Calculated properties

[r²SCAN] ZnCaSr (I4mm): volume = 33.6 Å³/atom
[r²SCAN] Sc2LiSbO6 (R3): volume = 11.6 Å³/atom
[r²SCAN] V2Pt9Au (P4/mmm): volume = 15.1 Å³/atom
[r²SCAN] Co2Ni5Pt4 (C2/m): volume = 12.8 Å³/atom
[r²SCAN] Al9Rh3Hf2 (C2/c): volume = 15.5 Å³/atom
[r2SCAN+rVV10] Bi2PdRhBa (P21/m): volume = 25.3 Å³/atom
[r2SCAN+rVV10] TaNi2Se2S (P21/m): volume = 18.6 Å³/atom
[r2SCAN+rVV10] AlHgICl4 (C2/m): volume = 36.0 Å³/atom